Calculated properties

Formula  Symmetry  Functional  Result
Sc2CuAuSi2  #156  DFT-r2SCAN  formation energy from the elements -0.72 eV atom⁻¹
SrMgSn  #62  DFT-PBE  ρ 4.26 g/cm^3; cohesive energy 2.66 eV atom⁻¹; electronic DOS g(E_F) 0.09 per eV per atom